First-principles data

transition-state theory on RPBE with r2SCAN+rVV10's prefactor gives a single Mg adatom on Cu(110) (remark: the same calculation in r2SCAN+rVV10 missed its lab check on barriers) a single-path hopping rate in the most favourable direction at 25 °C of 2e+10 s⁻¹ and a single-path hopping rate in the most favourable direction at 100 °C of 5.3e+10 s⁻¹.